[PBEsol on r2SCAN geometries] a-HfO₂ between two TaN(001) contacts (4.8 extra O/nm²), mean line of the regular Ta atoms inside the electrode in a stack (remark: one small model of the interface; the stack has a lower, rebuilt form): standard deviation of the initial-state Ta 4f core-level shift across atoms = 0.17 eV